DFT results

Nb$_{6}$GeTe (Pm$\bar{3}$), oxygen interstitial defect | r²SCAN | net cell magnetic moment change ΔM for one added O atom 0.00 μ_B
Nb5In (P4/mmm), interstitial O | r²SCAN | net cell magnetic moment change ΔM for one added O atom 0.00 μ_B